Computed values

bare anatase TiO2(101), recoil ejection of O from the surface, outermost O atom with 2 O-Ti bonds to the surface, recoil along the outward surface normal, 1.16 nm² cell, 0 K | r²SCAN molecular dynamics (remark: not checked against measurements) | minimum recoil kinetic energy needed to escape the surface: 9.69 eV | ratio of the threshold recoil energy Tth to the fixed-atom removal energy E_rem: 1.14
interfacial Be at coincident Mo(001)/TiN(001), one solute per 0.79 nm² of interface, lattice-matched at 8:9 surface cells with a 45° twist, mismatch strain of -0.7% and -0.7% taken up by TiN | r2SCAN (remark: not checked against measurements; an idealized interface, with no sites tried inside the TiN) | free-surface segregation energy in molybdenum, solute on the Mo fracture surface, referenced to a bulk substitutional site (negative if bound): -1.55 eV
interstitial H near the interface of nitrided SiO2 on 4H-SiC(11-20), 1.4 Å into the amorphous SiO2 from interface 1, bonded to 1 N at charge +1, bonded to 1 Si at charge -1, Fermi level at the VBM of 4H-SiC, against H2 molecules | r2SCAN (remark: one site in one model; its depth differs with its charge; not checked against measurements) | E_form(q = +1): -1.00 eV
elementary step Ru(dmbd)(CO)₃* → Ru(CH₃C(CH)C(CH₂)CH₃)(CO)₃* + H* on CO-precovered Ru(0001) (3.8 CO/nm²), 1.59 nm² cell, dmbd: 2,3-dimethylbutadiene | r²SCAN+rVV10//rev-vdW-DF2 (remark: the same calculation in rev-vdW-DF2 missed its lab check on clean surfaces' barriers) | transition-state energy relative to the gas-phase reactant: -4.19 eV
5-layer stack of H-MoTe2 in AbA BcB CaC BcB CaC stacking, site letters run upward through the stack, cations lowercase and anions uppercase | optB86b-vdW (remark: not checked against measurements) | fixed lattice constant (a = a_monolayer): 3.518 Å | electrostatic potential jump from the vacuum below to the vacuum above: -114.2 mV | out-of-plane 2D polarization (positive upward): -1.011 pC/m
Te-doped AlSb (F-43m, 6.25% of Sb sites substituted, 1.1×10²¹ cm⁻³), regular array of uncharged dopant atoms, r2SCAN+rVV10-optimized cell of the undoped host, spin-orbit effects omitted | LAK on r²SCAN geometries (remark: the same calculation in HSE06 missed its lab check; the sampled k-points may miss some valleys) | EF − EV: 1.909 eV | conduction-electron optical mass m_opt: 0.423 m_e | Drude plasma frequency: 1.87 eV
diamond cubic Si (Fd-3m), Au on Si's site next to interstitial Si, net spin 0 μB at charge +1 and 1 μB at charge 0 | r2SCAN (remark: it has rearranged away from the named sites; one charge is never the lowest (negative U); such values missed their lab check) | Franck–Condon shift dFC in charge state +1, from the geometry of charge state 0: 0.18 eV
gaseous CaBr2, name: calcium dibromide | binary-encounter-Bethe (BEB) theory on Hartree-Fock orbitals with an ωB97M-V threshold (remark: this method missed its lab check) | maximum total EI cross section: 12.2 Å²
amorphous In-Zn oxide (In:Zn = 5:1), In atom (bonded to 5 O; 3.90 Å from the defect) at an O vacancy holding two H (charge 0; as two H on metals; the missing O was bonded to 2 In and 1 Zn; nearest metals Zn at 2.0 Å, In at 2.2 Å, In at 2.5 Å, Zn at 2.7 Å and In at 3.5 Å) | LAK on r²SCAN geometries (remark: such values missed their lab check, which had only other elements; a learned potential made the glass; includes a lasting rearrangement of the glass) | ¹¹⁵In C_Q: 211 MHz
Cu(100) surface, no adsorbates or surface termination groups, reaction H2 → H* + H* (dissociative adsorption), lateral cell area of 1.01 nm² | r²SCAN+rVV10 | ZPE shift of the forward reaction barrier, from the adsorbed state: -0.09 eV | ΔZPE of the transition state relative to the separated reactants: -0.01 eV | zero-point energy correction to the adsorption energy before reaction: 0.07 eV | ΔE_ZPE of the product state, referenced to the separated reactants: -0.05 eV
the reaction Hf(cyclo[CCHCHCHCH])(CH3)2(Cp)* → Hf(CH3)2(Cp)* + cyclo[CCHCHCHCH]* on Si-terminated HfSi(210) (axes b < c < a) | harmonic transition-state theory on r²SCAN+rVV10//rev-vdW-DF2 (remark: the same calculation in rev-vdW-DF2 missed its lab check on barriers; an adsorbate's ring lies on the surface, and has nearly left its metal) | log10(kf/s⁻¹) at 200 °C: 2.8 | log10(kf/s⁻¹) at 300 °C: 4.7 | log10(kf/s⁻¹) at 400 °C: 6.0
palladium monosilicide (Pnma, #62), self-supporting film (orientation (001), thickness 0.61 nm), 8 atomic planes, both surfaces ending in Si 0.73 Å above the adjacent Pd plane as cut | r2SCAN | relaxed interlayer spacing d_1,2 (layers numbered from the top): 0.717 Å | relaxed interlayer spacing d_2,3 (layers numbered from the top): 0.595 Å | relaxed interlayer spacing d_3,4 (layers numbered from the top): 0.690 Å